First-principles data

According to PBE+U, a neutral Hf vacancy in HfTiO4 (P21212) (24-atom cell) has a total spin magnetic moment of the cell of 4 μB and a maximum atom-resolved spin moment of 0.632 μB. At the r2SCAN+D3(BJ)-ATM level, Rb₂HfI₂Cl₄ (I4/mmm) (remark: doubtful: it includes the strain energy of another functional's geometry) shows a Rb₂HfCl₆–Rb₂HfI₆ mixing energy (Fm3̄m endmembers as reference) of 14.77 meV/atom.